Relaxed structures from a DFT study of a free-standing (-101) film of 8 cation layers cut from monoclinic (P21/c) Hf0.5Zr0.5O2; Hf and Zr in alternate planes, with 1 NH3 taken up on each face per 35 Å² cell

They can include metastable forms, forms that only their symmetry keeps from distorting, and reference structures, such as a clean host or a free molecule. Many lattices were held, and may come from another functional. Learned potentials proposed many of the starting structures, and made any amorphous part.

A film (6 H, 8 Hf, 2 N, 32 O and 8 Zr atoms), relaxed in r2SCAN+rVV10:
56
Lattice="5.2088 0 0 0 6.7262 0 0 0 33.9" pbc="T T F"
H 0.343 1.35 6.978
H 0.878 6.572 7.39
N 0.514 0.718 7.748
H 1.187 3.255 8.288
O 0.477 3.13 8.923
Hf 0.145 1.025 9.74
O 1.206 5.878 9.945
O 3.942 6.246 10.161
Zr 5.024 4.472 10.405
O 4.128 2.496 10.669
O 1.625 1.377 11.095
Zr 2.381 6.135 11.629
O 1.287 4.107 11.852
Hf 2.807 2.62 12.233
O 3.821 4.57 12.167
O 3.498 0.729 12.8
O 0.856 6.279 13.077
Hf 0.21 4.367 13.738
O 1.266 2.395 13.841
O 3.946 2.856 14.09
Zr 4.991 0.875 14.22
O 4.313 5.658 14.867
O 1.717 4.57 15.082
Zr 2.387 2.611 15.688
O 1.342 0.626 15.835
O 3.868 1.099 16.083
Hf 2.813 5.864 16.241
O 3.45 3.927 16.864
O 0.844 2.8 17.035
Hf 0.208 0.863 17.659
O 1.263 5.628 17.816
O 3.946 6.102 18.064
Zr 4.992 4.116 18.212
O 4.321 2.158 18.818
O 1.708 1.07 19.033
Zr 2.386 5.852 19.679
O 1.342 3.872 19.809
O 3.869 4.332 20.058
Hf 2.814 2.36 20.161
O 3.46 0.448 20.822
O 0.892 5.999 21.098
O 1.216 2.157 21.732
Hf 0.202 4.108 21.666
O 3.891 2.621 22.047
Zr 4.985 0.592 22.271
O 4.232 5.351 22.807
O 1.525 4.233 23.228
Zr 2.419 2.257 23.495
O 1.338 0.482 23.739
O 3.81 0.85 23.955
Hf 2.749 5.704 24.16
O 3.08 3.598 24.977
H 3.786 3.472 25.615
N 3.114 6.01 26.153
H 3.475 0.156 26.512
H 2.942 5.378 26.922

A film (6 H, 8 Hf, 2 N, 32 O and 8 Zr atoms), relaxed in r2SCAN+rVV10:
56
Lattice="5.2088 0 0 0 6.7262 0 0 0 32" pbc="T T F"
H 3.618 3.802 7.006
H 2.663 4.917 7.8
N 3.166 4.032 7.887
H 2.427 3.33 8.019
O 0.458 2.807 8.069
O 1.194 5.859 8.954
Hf 0.208 1.092 9.087
O 3.965 6.325 9.254
Zr 5.032 4.341 9.353
O 1.84 1.353 10.149
O 4.437 2.347 10.252
Zr 2.44 6.079 10.708
O 1.357 4.098 10.892
O 3.862 4.555 11.19
Hf 2.803 2.624 11.436
O 0.758 6.298 12.032
O 3.342 0.644 12.085
Hf 0.212 4.373 12.762
O 1.243 2.398 12.909
O 3.955 2.868 13.206
Zr 4.985 0.854 13.292
O 1.791 4.584 14.045
O 4.402 5.62 14.005
Zr 2.38 2.605 14.763
O 1.341 0.628 14.882
O 3.852 1.09 15.161
Hf 2.805 5.865 15.281
O 0.758 2.816 16.01
O 3.363 3.914 15.985
Hf 0.2 0.865 16.715
O 1.248 5.64 16.835
O 3.945 6.101 17.114
Zr 4.984 4.124 17.232
O 1.797 1.11 17.991
O 4.397 2.146 17.952
Zr 2.381 5.875 18.704
O 1.351 3.862 18.789
O 3.847 4.331 19.087
Hf 2.817 2.356 19.234
O 0.737 6.085 19.91
O 3.364 0.431 19.963
Hf 0.2 4.105 20.56
O 1.259 2.175 20.807
O 3.962 2.631 21.103
Zr 5.046 0.65 21.288
O 1.833 4.383 21.745
O 4.447 5.377 21.848
Zr 2.43 2.388 22.642
O 1.363 0.404 22.74
Hf 2.814 5.638 22.909
O 3.8 0.87 23.042
O 3.065 3.921 23.925
H 5.036 3.397 23.981
N 0.566 2.693 24.112
H 0.061 1.809 24.195
H 1.017 2.92 24.994

A film (6 H, 8 Hf, 2 N, 32 O and 8 Zr atoms), relaxed in r2SCAN+rVV10:
56
Lattice="5.2088 0 0 0 6.7262 0 0 0 32.8" pbc="T T F"
H 3.614 3.814 6.975
H 2.661 4.929 7.769
N 3.163 4.045 7.856
O 0.455 2.818 8.043
H 2.422 3.343 7.988
O 1.188 5.869 8.93
Hf 0.202 1.102 9.061
O 3.959 6.335 9.228
Zr 5.026 4.352 9.326
O 1.83 1.362 10.128
O 4.426 2.358 10.221
Zr 2.434 6.088 10.683
O 1.35 4.107 10.868
O 3.856 4.565 11.165
Hf 2.797 2.634 11.411
O 0.755 6.306 12.011
O 3.339 0.653 12.057
Hf 0.206 4.382 12.738
O 1.237 2.406 12.886
O 3.949 2.876 13.181
Zr 4.978 0.861 13.268
O 1.783 4.592 14.024
O 4.393 5.628 13.98
Zr 2.374 2.614 14.741
O 1.335 0.634 14.86
O 3.846 1.096 15.138
Hf 2.799 5.87 15.261
O 0.759 2.822 15.995
O 3.363 3.922 15.959
Hf 0.192 0.869 16.689
O 1.243 5.645 16.818
O 3.939 6.107 17.096
Zr 4.979 4.13 17.219
O 4.383 2.153 17.918
O 1.782 1.11 17.973
Zr 2.379 5.878 18.69
O 1.343 3.874 18.776
O 3.841 4.336 19.074
Hf 2.804 2.359 19.198
O 3.37 0.441 19.935
O 0.743 6.079 19.925
Hf 0.199 4.12 20.568
O 1.245 2.18 20.768
O 3.959 2.631 21.075
Zr 5.045 0.636 21.288
O 1.778 4.394 21.792
O 4.406 5.356 21.885
Zr 2.511 2.363 22.56
O 1.375 0.483 22.767
O 3.838 0.857 23
Hf 2.777 5.638 22.995
O 2.878 3.764 23.939
N 2.691 6.219 25.275
H 3.366 0.23 25.451
H 1.772 6.572 25.517
H 2.897 5.392 25.825
